Calculated properties

NiAgIn$_4$ (space group P4/mmm, No. 123), neutral V$_\text{Ni}$, 24-atom supercell / hybrid DFT (HSE06) / density of states N(E) averaged over approximately E$_F$ ± 0.4 eV 0.346 states/eV per atom
Nb$_3$VN$_4$ (space group P3m1, No. 156) / r2SCAN-L / density of states N(E) averaged over approximately E$_F$ ± 0.4 eV 0.490 states/eV per atom
Mg5Zn (space group R32), neutral Mg-on-Zn antisite, 48-atom cell / DFT (LDA) (remark: doubtful) / density of states N(E) averaged over approximately E$_F$ ± 0.4 eV 0.344 states/eV per atom
Mg$_3$RhPd$_2$Ga$_3$ (space group P-62m, No. 189), Li$_\text{Mg}$, sublattice concentration 1/9 / r2SCAN+SOC / density of states N(E) averaged over approximately E$_F$ ± 0.4 eV 0.393 states/eV per atom
Ba$_3$Pt$_7$B$_2$ (space group C2/m, No. 12) / hybrid DFT (HSE06) / density of states N(E) averaged over approximately E$_F$ ± 0.4 eV 0.212 states/eV per atom
Y$_8$PTe$_4$Se$_3$ (space group R-3m, No. 166), neutral Te$_\text{Y}$ (next to 3 Se and 3 Te), 32-atom supercell / DFT (r2SCAN) / density of states N(E) averaged over approximately E$_F$ ± 0.4 eV 0.348 states/eV per atom
SrCa$_2$Ga$_2$ (space group I4/mmm, No. 139) / optB88-vdW / density of states N(E) averaged over approximately E$_F$ ± 0.4 eV 0.872 states/eV per atom
CaPd$_2$Au$_4$ (space group I4/mmm, No. 139), Ga$_\text{Au}$, sublattice concentration 1/16 / DFT (r2SCAN) / density of states N(E) averaged over approximately E$_F$ ± 0.4 eV 0.316 states/eV per atom
Ba$_2$Fe$_2$OS$_2$F$_2$ (space group I4/mmm, No. 139), neutral V$_\text{S}$, 36-atom supercell / WC / density of states N(E) averaged over approximately E$_F$ ± 0.4 eV 0.277 states/eV per atom / near-E$_F$ spin polarization -83.17 % / total spin moment m$_s$ of the cell 30 Bohr magnetons / maximum local spin moment 3.347 Bohr magnetons
CrRu$_2$ (space group Pnma, No. 62) / OFR2 / density of states N(E) averaged over approximately E$_F$ ± 0.4 eV 0.856 states/eV per atom
InAlAs2 (space group Amm2), Sb substituting for As (next to 1 As), 1 in 18 / N12 / density of states N(E) averaged over approximately E$_F$ ± 0.4 eV 0.335 states/eV per atom
TaIrSi (space group Pnma, No. 62), Pb$_\text{Ir}$, sublattice concentration 1/8 / DFT (LDA) / density of states N(E) averaged over approximately E$_F$ ± 0.4 eV 0.448 states/eV per atom
Ta$_5$CN$_4$ (space group P-6m2, No. 187), B$_\text{N}$ (site 2 of 2), sublattice concentration 1/16 / HISS / density of states N(E) averaged over approximately E$_F$ ± 0.4 eV 0.317 states/eV per atom
Ca$_5$SbP$_2$ (space group Fmmm, No. 69) / hybrid DFT (HSE06) / density of states N(E) averaged over approximately E$_F$ ± 0.4 eV 0.250 states/eV per atom
Zr$_2$Nb$_2$C$_3$ (space group C2/m, No. 12) / DFT-PBEsol / density of states N(E) averaged over approximately E$_F$ ± 0.4 eV 0.322 states/eV per atom / modulus of rigidity (Hill average) 140.5 GPa / VRH Young's modulus 344.9 GPa / ν$_{VRH}$ 0.227 / aggregate compressional wave velocity V$_P$ 7.475 km/s / aggregate shear-wave velocity V$_S$ 4.441 km/s
ZrNbSe3Te (space group Pm) / DFT (LDA) / density of states N(E) averaged over approximately E$_F$ ± 0.4 eV 0.530 states/eV per atom
Ba2IrO6 (space group P63mc) / DFT (r2SCAN) / density of states N(E) averaged over approximately E$_F$ ± 0.4 eV 0.619 states/eV per atom
PdSe2 (space group Pa-3), Mg substituting for Pd, 1 in 8 / r2SCAN+SOC / density of states N(E) averaged over approximately E$_F$ ± 0.4 eV 0.530 states/eV per atom
Mg$_2$RuPt$_9$ (space group P4/mmm, No. 123) / optB86b-vdW / density of states N(E) averaged over approximately E$_F$ ± 0.4 eV 0.978 states/eV per atom
Rh$_2$CuGe (space group Fm-3m, No. 225), neutral N$_\text{i}$, 32-atom supercell / OFR2 / density of states N(E) averaged over approximately E$_F$ ± 0.4 eV 0.424 states/eV per atom
InNiGe (space group F-43m), neutral Ni-on-Ge antisite, 24-atom cell / DFT-PBEsol / density of states N(E) averaged over approximately E$_F$ ± 0.4 eV 0.501 states/eV per atom
YCuP (space group I4$_1$md, No. 109), Lu$_\text{Y}$, sublattice concentration 1/10 / DFT (r2SCAN) / density of states N(E) averaged over approximately E$_F$ ± 0.4 eV 0.371 states/eV per atom
Au2AgSn4 (space group R-3m), Ga substituting for Sn (4-fold site), 25% Ga / SCAN / density of states N(E) averaged over approximately E$_F$ ± 0.4 eV 0.334 states/eV per atom
diamond cubic Sn, Pb$_\text{Sn}$, sublattice concentration 1/32 / DFT (r2SCAN) / density of states N(E) averaged over approximately E$_F$ ± 0.4 eV 0.068 states/eV per atom
Ti3Ir2NiInAl2 (space group Amm2), neutral Ti vacancy (site 1 of 2), 27-atom cell / DFT-PBEsol / density of states N(E) averaged over approximately E$_F$ ± 0.4 eV 0.573 states/eV per atom
La$_6$Ir$_2$CoAu (space group R3, No. 146), Li$_\text{Au}$, sublattice concentration 1/4 / r2SCAN+SOC / density of states N(E) averaged over approximately E$_F$ ± 0.4 eV 0.793 states/eV per atom
MgSc2In (space group P4/mmm) / r2SCAN+SOC / density of states N(E) averaged over approximately E$_F$ ± 0.4 eV 0.788 states/eV per atom
L12 Pt$_3$In / hybrid DFT (HSE06) / density of states N(E) averaged over approximately E$_F$ ± 0.4 eV 0.548 states/eV per atom
Hf$_2$FeIr$_2$CoGa$_2$ (space group P-4m2, No. 115), neutral Fe$_\text{Co}$, 32-atom supercell / DFT (LDA) (remark: doubtful) / density of states N(E) averaged over approximately E$_F$ ± 0.4 eV 0.472 states/eV per atom / near-E$_F$ spin polarization 2.87 % / total spin moment m$_s$ of the cell 2.414 Bohr magnetons / maximum local spin moment 0.850 Bohr magnetons
TaNbMoAl$_9$ (space group Fmm2, No. 42) / DFT (r2SCAN) / density of states N(E) averaged over approximately E$_F$ ± 0.4 eV 0.294 states/eV per atom
Ta$_5$W$_3$ (space group P4/mmm, No. 123) / HSEsol / density of states N(E) averaged over approximately E$_F$ ± 0.4 eV 0.761 states/eV per atom
Ti$_6$VRh$_5$ (space group C2/m, No. 12), Au$_\text{Rh}$ (next to 4 Rh, 8 Ti and 2 V), sublattice concentration 1/15 / HSE12s / density of states N(E) averaged over approximately E$_F$ ± 0.4 eV 0.587 states/eV per atom